Calculated properties

1. CsLuSe2 (R-3m): r2SCAN+rVV10 phonon free energy F$_{ph}$(50 K) 19 meV per atom, phonon free energy F$_{ph}$(100 K) 12 meV per atom, phonon free energy F$_{ph}$(200 K) -16 meV per atom, phonon free energy F$_{ph}$(298 K) -57 meV per atom, phonon free energy F$_{ph}$(600 K) -224 meV per atom, phonon free energy F$_{ph}$(1000 K) -506 meV per atom
2. Ba2GaGeN (P21/m): r2SCAN+rVV10 phonon free energy F$_{ph}$(50 K) 30 meV per atom, phonon free energy F$_{ph}$(100 K) 24 meV per atom, phonon free energy F$_{ph}$(200 K) 1 meV per atom, phonon free energy F$_{ph}$(298 K) -33 meV per atom, phonon free energy F$_{ph}$(600 K) -179 meV per atom, phonon free energy F$_{ph}$(1000 K) -433 meV per atom